Simulation summary

formula  system  method  remark  result
clean rutile GeO₂(110)  ordered monolayer of the sulfonic acid C8H18O3S (R-SO3H → RSO3* + H*, R = octyl, H* on a surface anion)  r2SCAN+rVV10 on rev-vdW-DF2 geometries  not checked against measurements; sensitive to the slab's thickness; a small difference, which magnifies errors; at one density or more, not every molecule is bonded to the surface  reaction energy per added molecule (on going from 3.74 to 4.20 per nm², negative if favourable) -1.4 eV
Si–N bond scission by N(CH₃)₄⁺/OH⁻ in water for the Si(NH₂)₂F-N(SiH₃)₂ cluster model of silicon nitride  3 more waters included explicitly, 1 mol dm⁻³ etchant with its components already associated, proceeds associatively  PBE0-D3(BJ)/SMD//B3LYP-D4  this method missed its lab check  Gibbs energy of the reactant complex relative to the separated reactants (25 °C) 27.2 kJ/mol; Gibbs energy of the first transition state relative to the separated reactants (Si-O forms and H transfer, 25 °C) 45.4 kJ/mol; Gibbs energy of the intermediate relative to the separated reactants (adduct, 25 °C) -12.5 kJ/mol; Gibbs energy of the second transition state relative to the separated reactants (Si-N breaks and H transfer, 25 °C) 36.9 kJ/mol; Gibbs energy of the product complex relative to the separated reactants (25 °C) -34.4 kJ/mol